According to r²SCAN, YFe5O8 (space group F-43m) has an enthalpy of formation of -1.91 eV atom⁻¹.
According to r2SCAN+rVV10, Sc3Se3S (space group Amm2) has an enthalpy of formation of -2.04 eV atom⁻¹.
According to r²SCAN, Sr2La2O5 (space group P-3m1) has an enthalpy of formation of -3.27 eV atom⁻¹.
According to r2SCAN+rVV10, W3S7 (space group P2) has an enthalpy of formation of -0.80 eV atom⁻¹.